{"formula": "Cd3ZnTe2Se2", "sg": "Amm2", "case": "uniaxially strained by -3.6% along [001]", "xc": "Stillinger-Weber (force field)", "volume [Å³/atom]": 29.0}
{"formula": "WMoS4", "case": "atomically thin sheet", "xc": "HSE03", "ionization potential [eV]": 6.10}
{"formula": "Ga4Te2SeS", "sg": "P3m1", "case": "+1.2% isotropic strain within the (0001) plane", "xc": "PET-MAD-S 1.6+D3(BJ) (machine-learned potential)", "lowest optical phonon at the zone centre (negative if imaginary) [cm⁻¹]": 21.02}
{"formula": "BaGe", "sg": "Cmcm", "case": "+2% uniaxial strain along [100], other dimensions held", "xc": "PBE+D3(BJ)", "density of states within about 0.2 eV of the Fermi level [states/eV per atom]": 0.323, "mean Fermi velocity [10⁵ m/s]": 3.882}
{"formula": "Sn3TeSe5", "sg": "P31m", "xc": "PET-MAD-S 1.6 (machine-learned potential)", "elastic constant C44 [GPa]": 3.83, "Poisson's ratio (Hill average)": 0.275}
{"formula": "NaLiNb2O6", "sg": "R3", "xc": "DFT (r2SCAN)", "volume [Å³/atom]": 11.4}
{"formula": "Rh5Ga2As", "sg": "Pbam", "case": "+1.5% isotropic strain within the (100) plane", "xc": "MACE-MPA-0 (machine-learned potential)", "volume [Å³/atom]": 14.5}
{"formula": "NbPb2", "sg": "P6222", "xc": "PET-MAD-S 1.6 (machine-learned potential)", "elastic constant C44 [GPa]": 43.11, "Poisson's ratio (Hill average)": 0.278, "longitudinal speed of sound in a polycrystal [km/s]": 3.584, "transverse speed of sound in a polycrystal [km/s]": 1.987, "elastic Debye temperature [K]": 231.0}
{"formula": "Ag2AuSn", "sg": "Fm-3m", "xc": "MACE-MPA-0 (machine-learned potential)", "volume [Å³/atom]": 19.6}
{"formula": "MgCu2-type ZrZn2", "case": "uniaxially strained by -3% along [001]", "xc": "DFT-PBEsol", "remark": "doubtful", "mean transverse strain [%]": 0.917}
{"formula": "wolframite-type ScTaO4", "xc": "DFT (r2SCAN)", "volume [Å³/atom]": 11.6}
{"formula": "W2Sn2S3Se5", "sg": "P3m1", "case": "4 GPa", "xc": "DFT (LDA)", "density of states within about 0.4 eV of the Fermi level [states/eV per atom]": 0.295}